First-principles data

Formula & Symmetry & Case & Theory & Remark & Result \\
\hline
ordered Sr$_{0.5}$Ca$_{0.5}$Si$_2$ & I$\bar{4}$m2 & Mg replacing Ca, 1 in 5 & PBEsol & - & DOS near E$_F$ (about ±0.4 eV) 0.295 states/eV per atom \\
Ca$_2$MgHg$_3$O$_6$ & C2/m & - & HSE06 & - & longitudinal wave speed c$_L$ in a polycrystal 4.013 km s⁻¹; polycrystalline shear wave velocity 1.838 km s⁻¹; Debye temperature (elastic) 244.7 K \\
tantalum molybdenum rhenium selenide TaMo₂ReSe₈ & Pmm2 & neutral vacant Mo site (site 1 of 2), 24 atoms per supercell & rVV10 & - & DOS near E$_F$ (about ±0.4 eV) 0.471 states/eV per atom; max. atomic spin moment m$_s$ 0.000 Bohr magnetons \\
PbCd$_3$Se$_3$Te & Pmm2 & neutral Pb-on-Cd antisite defect (next to 2 Se and 2 Te), 32-atom cell, from the pure elements & OFR2 & doubtful: it includes the strain energy of another functional's geometry & E$_f$ 0.75 eV \\
InAlSe$_3$ & R3m & two-dimensional crystal, 2 layers & rVV10 & - & cleavage energy E$_{cl}$ 0.43 J m-2 \\
CaV2O5 & Pmmn & Nb substituting for V, 25% Nb & r2SCAN & not the ground state; doubtful: the moment doesn't fit the electron count, so bands are partly filled on this k-mesh & net spin magnetization integrated over the cell 3.25 Bohr magnetons; max. atomic spin moment m$_s$ 1.020 Bohr magnetons \\
SrCuO$_6$I & P312 & - & PBEsol & - & bulk modulus B 94 GPa \\
Mn2ZrGe2 & - & (100) film, about 8 Å thick (on the ordered crystal's own axes) & r2SCAN & doubtful & work function Φ 4.49 eV \\
2H-YCuO$_2$ & P6$_3$/mmc & Hg replacing Cu, 1 in 8 & mBEEF & - & net spin magnetization integrated over the cell 1 Bohr magnetons; max. atomic spin moment m$_s$ 0.285 Bohr magnetons \\
MoPt3 & Pmmm & Ni substituting for Pt (next to 4 Mo and 8 Pt), 16.7% Ni & r2SCAN & - & lattice parameter a 2.741 angstrom; lattice constant b 3.926 angstrom; lattice constant c 5.457 angstrom; ⟨d$_{NN}$⟩ (dopant site, 12-fold coordination) 2.728 angstrom; volume change per atom -3.289 % \\
purple plague (AuAl$_2$) & - & Cu replacing Al, 1 in 32 & PBEsol & doubtful & DOS near E$_F$ (about ±0.4 eV) 0.346 states/eV per atom \\
RbGeVCl$_6$ & P312 & (11$\bar{2}$0) facet, 6.5 Å film & LDA & - & EA 4.63 eV \\